Simulation summary

Q: What does DFT-HSE06 give for a tungsten substitutional on hafnium adjacent to a scandium substitutional on hafnium in monoclinic HfO2 (remark: some electrons of W_Hf(-3) may be the host's own)?
A: The Eb (energy released on pairing) for Fermi energy at the conduction band edge is -0.43 eV.